DFT results

Q: What does DFT-PBEsol give for FeRu₂V₅ (I4/mmm, #139)?
A: The density of states within about 0.2 eV of the Fermi level is 0.843 states/eV per atom, the shear modulus (Hill average) is 106.2 GPa, the Young's modulus (Hill average) is 280.0 GPa, the elastic constant C11 is 391.0 GPa, the elastic constant C12 is 202.6 GPa and the elastic constant C13 is 166.1 GPa.

Q: What does DFT-r2SCAN give for the Zn₄RhZr₅ (110) surface (P4/mmm, #123) (7.0 Å thin film)?
A: The mean distance to the nearest neighbour is 2.806 Å, the distance between the film's outermost nuclei is 4.879 Å and the shortest distance between two atoms is 2.656 Å.